Calculated properties

Cu3Au8Zn2 in Cmmm
functional: r2SCAN
free-carrier plasma energy without interband screening: 6.50 eV
minimum principal-axis bare plasma energy ħω_p,min: 6.35 eV
plasmonic quality factor −ε1/ε2 at 633 nm: 1.8
solar absorptance αs (opaque): 23 %
luminous transmittance of a 10 nm thick film: 39 %
width of the hyperbolic frequency range: 0.00 eV